[LAK on r2SCAN geometries] amorphous multicomponent oxide with In, Ga and Zn cations in a mole ratio of 2:1:3, In atom (bonded to 5 O; to 6 O without the defect; 2.36 Å from the defect) at interstitial H (charge -1; as a hydroxyl; nearest metals Zn at 2.2 Å, In at 2.4 Å, In at 2.6 Å, Zn at 2.7 Å and Zn at 2.8 Å) (remark: such values missed their lab check, which had only other elements; a learned potential made the glass; it may ionize in a larger cell; metals trap two of the electrons, and in HSE06 such forms are almost never as stable as charge +1): quadrupole coupling C_Q of ¹¹⁵In = -133 MHz
[r2SCAN-D4/SMD//B3LYP-D4] aqueous cleavage of the Al-O bond of Al(OH)2(H2O)-OSi(OH)3 (a cluster model of a silicate of Al) by two HF, via initial addition of the incoming ligand to the metal, 1 M etchant as a preformed complex, 3 added explicit waters (remark: this method missed its lab check; includes the metal's uptake of water; the metal may hold too few waters; forms with a further bridge, which can be much lower, were left out): Gibbs energy of the product complex relative to the separated reactants (25 °C) = -89.9 kJ/mol
[hybrid DFT (HSE06)] hexagonal gallium nitride, nearest-neighbor Mn_{Ga}–As_{N} pair, charge-state-specific ground-state geometry (remark: not checked against measurements): transition level above the valence band top at a hydrostatic volume change of -1.5% (0/-1) = 2.584 eV, transition level above the valence band top at a hydrostatic volume change of +1.5% (0/-1) = 2.453 eV, transition level above the valence band top at -2% biaxial strain in the (001) plane (0/-1) = 2.397 eV, transition level above the valence band top at +2% biaxial strain in the (001) plane (0/-1) = 2.463 eV, transition level above the valence band top at -1% strain under uniaxial stress along [100] in the most favourable orientation (0/-1) = 2.463 eV, transition level above the valence band top at +1% strain under uniaxial stress along [100] in the most favourable orientation (0/-1) = 2.498 eV
[LAK ΔSCF on r2SCAN geometries] amorphous HfO2 sandwiched between Ti3AlC(001) electrodes, added Cl atom (bonded to 1 Al at 2.24 Å and 2 Hf at 2.59 to 2.63 Å; 1.9 Å into the amorphous HfO2 from the electrode's outer plane) at Cl on O's site (1.9 Å into the amorphous HfO2 from the electrode's outer plane) in a stack (remark: atoms' shifts narrowly missed their lab check; one small model of the interface; the stack's own moments are left out; the oxide's binding energies are probably too high): core-level Cl 2p3/2 binding energy (from the Fermi level, calibrated to one measured line) = 200.52 eV
[one-shot HSE06 on r2SCAN+rVV10 orbitals and geometries] a free-standing (101) film of 6 cation layers cut from tetragonal (P42/nmc) ZrO2, indexed on a 3.6 × 3.6 × 5.2 Å cell, bare, doped with 1 Sn for Zr per 45 Å² cell, dopants in the middle layers (remark: not checked against measurements): solution energy (taking up rutile SnO2 and giving off monoclinic ZrO2) = 0.481 eV per Sn
[r2SCAN-D4//ωB97X-D3(BJ)] gas-phase dissociative electron attachment e⁻ + MgPhCl → MgPh + Cl⁻ (remark: not checked against measurements): thermochemical threshold energy at 0 K = 1.21 eV
[HSE06 on r2SCAN geometries] amorphous multicomponent oxide with In, Ga and Zn cations in a mole ratio of 5:1:3, O atom (bonded to 2 In and 2 Zn; 3.65 Å from the defect) at an O vacancy holding two H (charge +2; as one H on metal and a hydroxyl; the missing O was bonded to 2 In and 2 Zn; nearest metals In at 1.9 Å, Zn at 2.1 Å, Zn at 2.2 Å, In at 2.6 Å and Zn at 3.7 Å) (remark: such values missed their lab check; a learned potential made the glass): quadrupole coupling C_Q of ¹⁷O = 2.58 MHz
[DFT (r2SCAN)] α-quartz germanium dioxide, O-vacancy-assisted migration of O-site C, path: the lowest for long-range travel, charge 0 (remark: a rival form or path lies close; not checked against measurements): migration volume (positive if pressure raises the barrier) = 8.9 Å³
[HSE06 on r2SCAN geometries] amorphous In-Ga oxide (In:Ga = 1:2), O atom (bonded to 3 Ga; 2.79 Å from the defect) at an O vacancy holding one H (charge -1; as H on metal; the missing O was bonded to 1 In and 3 Ga; nearest metals Ga at 1.7 Å, Ga at 1.9 Å, Ga at 2.2 Å, In at 2.5 Å and Ga at 3.4 Å) (remark: such values missed their lab check; a learned potential made the glass; it may ionize in a larger cell; metals trap two of the electrons, and in HSE06 such forms are almost never as stable as charge +1): quadrupole coupling C_Q of ¹⁷O = -5.15 MHz
[LAK on r2SCAN geometries] amorphous Ga-Zn oxide (Ga:Zn = 2:1), Zn atom (bonded to 5 O; 2.66 Å from the defect) at interstitial H (charge -1; as a hydroxyl; nearest metals Ga at 2.4 Å, Zn at 2.7 Å, Ga at 2.7 Å, Ga at 3.0 Å and Zn at 3.1 Å) (remark: such values missed their lab check; a learned potential made the glass; metals trap two of the electrons): quadrupole coupling C_Q of ⁶⁷Zn = -23.7 MHz
[hybrid DFT (HSE06)] Ge_2O≡Ge• dangling bond with added SH, near the HfO2/Ge(001) interface, 0.3 Å into the germanium from its lower (001) interface with HfO2 (interface 2) (remark: one site in one model; this method missed its lab check): isotropic O-17 hyperfine coupling of the atom with the most spin (charge state +1) = -79.8 MHz
[DFT (r2SCAN)] antipolar orthorhombic Pbca ZrO2 with cation fractions of 12.5% lanthanum and 6.25% molybdenum, stress-free, Zr26La4Mo2O64 SQS supercell, one configuration (remark: not checked against measurements): energy relative to the polar Pca21 phase = 9.5 meV per formula unit
[r2SCAN+rVV10] silicon-rich hydrogenated amorphous silicon nitride (SiN:H) with 13% H (modelled as Si52N56H16), reaction Si-H + H2 → Si-H + H2 of one molecule with one Si-H bond, at one 1.46 Å bond picked as typical, with the attacked Si bonded to 1 H, 2 N and 1 Si, and the leaving H to 1 Si, in the product (remark: the glass is a bond-switching model): Bader charge of the attacked Si = 2.31 e, Bader charge of the molecule's attacking H = -0.67 e
[harmonic transition-state theory on rev-vdW-DF2] N2O* dissociation to NO* + N* on CH3/Ru(0001) with 5.9 CH3 species/nm², cell cross-section 1.02 nm^2 (remark: this method missed its lab check on clean surfaces' barriers): log10 of the forward rate constant in s⁻¹ (200 °C) = 10.1, log10 of the forward rate constant in s⁻¹ (300 °C) = 10.5, log10 of the forward rate constant in s⁻¹ (400 °C) = 10.8, log10 of the backward rate constant in s⁻¹ (300 °C, per site at unit coverages) = -6.9, log10 of the reaction probability per collision from the gas (300 °C, if the layer doesn't block it) = 0.0
[DFT (r2SCAN)] hafnium oxide (HfO2) [Pca21], (100)-oriented surface, polar orthorhombic structure, axes b < c < a, 15.7 Å slab, cut between atomic planes 0.17 Å apart, with O outermost on both sides, reconstructed in a cell of 7.13 × 7.13 Å, on one of the slab's two faces, for the O atom 0.16 Å below the outermost atom (remark: may depend on the slab's thickness; not fully relaxed): Bader charge = -1.29 e, shortest O-Hf distance = 1.99 Å
[optB88-vdW//rev-vdW-DF2] AlI3* dissociation to AlI2* and I* on the Al/Rh-terminated RhAl(110) surface at a preadsorbed F coverage of 11.9 nm⁻², cell cross-section 1.01 nm^2 (remark: the same calculation in rev-vdW-DF2 missed its lab check on clean surfaces' barriers; the surface itself rearranges; the layer rearranges into a lower form than its reference; an adsorbed state may be short-lived; it may split as it lands; the layer has a lower arrangement that the search missed; the saddle has no imaginary mode on a rigid slab; counts from the reactant's rearranged layer; may include a further rebuilding of the surface): activation barrier from the adsorbed reactant = 0.08 eV
[optB88-vdW on rev-vdW-DF2 geometries] pristine α-Al2O3(1-102), ordered monolayer of the thiol C8H18S (R-SH → RS* + H*, R = octyl, H* on a surface anion) (remark: not checked against measurements; a small difference, which magnifies errors): reaction energy per added molecule (on going from 2.74 to 4.11 per nm², negative if favourable) = -2.7 eV
[RPBE//rev-vdW-DF2] reaction 5 Ti(CH3)2Cp2(g) + 13 SiH4(g) → Ti5Si3(s) + 10 cyclo[CH(SiH3)CHCHCHCH](g) + 5 C2H4(g) + 16 H2(g) (remark: this method missed its lab check, putting depositions too far uphill): electronic reaction energy = 6.19 eV, reaction free energy with each gas at 1 bar (200 °C) = -3.66 eV, reaction free energy with each gas at 1 bar (300 °C) = -5.44 eV, reaction free energy with each gas at 1 bar (400 °C) = -7.25 eV
[r2SCAN+rVV10] β-Si3N4(0001) with NH2 and NH coverages of 6.0 and 6.0 nm⁻², band of the umbrella of CH3 bonded to N (2 modes per cell) at the reacting site after the step N-H* + Mo(NtBu)2(NMe2)2 → N-Mo(NtBu)2(NMe2)* + HNMe2, supercell cross-section 1.5 nm² (remark: such values missed their lab check in r2SCAN+rVV10; the product may have lower forms): harmonic wavenumber (intensity-weighted mean) = 1440 cm-1, harmonic wavenumber with D in place of H = 1101 cm-1
[DFT (r2SCAN)] rhombohedral lanthanum aluminate [R-3c], point defect Ca_{Al}: distance from the Ca atom to its nearest neighbour, O (charge 0) = 2.11 Å, displacement of the Ca atom from the lattice site (charge 0) = 0.06 Å, distance from the Ca atom to its nearest neighbour, O (charge -1) = 2.13 Å, displacement of the Ca atom from the lattice site (charge -1) = 0.00 Å
[rev-vdW-DF2 with HSE06 band edges] ordered ZnSe0.25S0.75 [P-43m], point defect Mg_{Zn}, ordered structure, atoms exchanged with the bulk elements (remark: not checked against measurements): formation energy with Fermi level in mid gap = -1.14 eV, most stable charge with Fermi level in mid gap = 0.00 e
[BEEF-vdW on rescaled rev-vdW-DF2 geometries] one Rh dopant at a first-layer Cu lattice site of the Cu(100) slab (remark: the same calculation in rev-vdW-DF2 missed its lab check on pure metals): substitution energy (Rh taken from solid Rh, Cu returned to solid Cu) = 0.41 eV, segregation energy (from the like site 5.4 Å deep, negative if this site is favored) = 0.49 eV
[PBEsol on r2SCAN geometries] RuTi [Pm-3m], vacancy-assisted Ca migration, from substitutional Ca on the Ru sublattice plus an Ru vacancy, the most stable pair having Ca on an Ti site (remark: the same calculation in r2SCAN missed its lab check; a structure wasn't relaxed in its final electronic state; may not be converged with the cell's size; an upper bound): activation energy of diffusion at a fixed vacancy concentration = 3.82 eV
[PBEsol on r2SCAN geometries] Rh_i in amorphous GeS2, net charge +2, Fermi energy at midgap, cell average over ground-state sites (remark: not checked against measurements; a learned potential made the glass; the guest binds to a flaw of the glass in some cells; an electronic state is unsure; charge or spin leaves the guest in some cells; the glass settled further in some cells): solution energy (against bulk Rh) = 1.25 eV, solution energy (against a free Rh atom) = -5.42 eV